Simulation summary

Task: estimate the r²SCAN+rVV10 result for SiF4 on amorphous Al2O3 (7.2 F per nm²) (intact molecule, surface coverage 0.90 nm^-2) (remark: one small patch, and a learned potential made the glass; the surface is metastable, as it has a lower form; at best metastable, as a reacted form is lower in r2SCAN+rVV10; a bond of the surface opens).
Answer: surface preparation energy (distortion to the adsorption geometry) 6.55 eV, ΔE_def of the adsorbate 5.38 eV, interaction term of the adsorption energy, with adsorbate and surface in their deformed geometries -13.05 eV, non-local dispersion part of the adsorption energy -0.26 eV, adsorption ΔZPE 0.05 eV and highest harmonic wavenumber of the adsorbate 1138 cm⁻¹

Task: estimate the r²SCAN+rVV10 result for HF/a-Si3N4 (4.3 F nm⁻², 4.3 NH nm⁻²) (intact molecule, surface coverage 0.86 nm^-2) (remark: one small patch, and a learned potential made the glass; the surface is metastable, as it has a lower form).
Answer: surface preparation energy (distortion to the adsorption geometry) 0.08 eV, ΔE_def of the adsorbate 0.06 eV, interaction term of the adsorption energy, with adsorbate and surface in their deformed geometries -0.76 eV, non-local dispersion part of the adsorption energy -0.09 eV, adsorption ΔZPE 0.07 eV and highest harmonic wavenumber of the adsorbate 3071 cm⁻¹

Task: estimate the r²SCAN+rVV10 result for Ti(NMe2)4 adsorbed on bare anatase TiO2(101) (intact molecule, surface coverage 0.52 nm^-2) (remark: partly dissociated, with a bond stretched by over 18%; at best metastable, as a reacted form is lower in r2SCAN+rVV10).
Answer: surface preparation energy (distortion to the adsorption geometry) 1.62 eV, ΔE_def of the adsorbate 3.26 eV, interaction term of the adsorption energy, with adsorbate and surface in their deformed geometries -7.01 eV and non-local dispersion part of the adsorption energy -1.08 eV

Task: estimate the r²SCAN+rVV10 result for SnCl4 on clean TiN(100) (intact molecule, surface coverage 0.86 nm^-2).
Answer: surface preparation energy (distortion to the adsorption geometry) 0.75 eV, ΔE_def of the adsorbate 4.45 eV, interaction term of the adsorption energy, with adsorbate and surface in their deformed geometries -10.49 eV, non-local dispersion part of the adsorption energy -0.63 eV, adsorption ΔZPE 0.01 eV and highest harmonic wavenumber of the adsorbate 313 cm⁻¹